Calculated properties

At the DFT (r2SCAN) level, an ordered alloy with Cu substituting for 1 of 16 Mo atoms in Mo in #229 (Mo15Cu (Pm-3m), neutral cell, [100] uniaxial tension with lateral and shear stresses relaxed) shows a tensile stress (true) at 12.5% extension of 25.1 GPa, a tensile stress (true) at 13.8% extension of 24.7 GPa and a tensile stress (true) at 15% extension of 23.9 GPa.

At the DFT (r2SCAN) level, the vacancy–magnesium complex (Vac_O–Mg_Si) in quartz (SiO2) in #154 (M_tot = 0 μ_B at q = 0, M_tot = 1 μ_B at q = -1, metastable state at q = 0) (remark: it has rearranged away from the named sites; the carrier changes its orbital on the way; one vibration describes it poorly; from an extrapolated curve; such barriers missed their lab check, and real ones can be far lower) shows a classical barrier for electron capture at charge state 0 (configuration-coordinate diagram) of 0.02 eV.

According to hybrid DFT (HSE06), the yttrium–titanium complex (Y_Al–Ti_Al) in AlN (charge 0, spin 1/2, about Cs symmetry, nucleus: N with 2 Al at 1.84 Å, 1 Ti at 2.01 Å and 1 Y at 2.16 Å, 2.01 Å from the atom with the most spin) has a smallest-magnitude principal value of the ¹⁴N hyperfine tensor of 0.64 MHz, an intermediate-magnitude principal value of the ¹⁴N hyperfine tensor of -4.53 MHz, a ¹⁴N hyperfine A-tensor eigenvalue with the largest absolute value of -4.76 MHz and a core contribution to A_iso(¹⁴N) of -0.75 MHz.

At the binary-encounter-Bethe (BEB) theory on Hartree-Fock orbitals with an ωB97M-V threshold level, gaseous CaF2 (name: calcium difluoride) (remark: this method missed its lab check) shows a peak electron-impact total ionization cross section (TICS) of 5.24 Å².